{"compound": "Cs2CaH2F2", "space_group": "I4/mmm", "system": "at 1 GPa", "method": "optB88-vdW", "computed lowest direct bandgap [eV]": 3.624}
{"compound": "Al₂InN₃", "space_group": "I-4m2", "system": "at 10 GPa", "method": "DFT (r2SCAN)", "lowest Γ-point phonon frequency excluding acoustic modes (imaginary reported as negative) [1/cm]": 159.5, "average κL at 300 K [W m⁻¹ K⁻¹]": 116.9, "κph(300 K) perpendicular to the c axis [W m⁻¹ K⁻¹]": 145.6, "direction-averaged lattice contribution to the thermal conductivity at 300 K with every element isotopically pure [W m⁻¹ K⁻¹]": 117.9}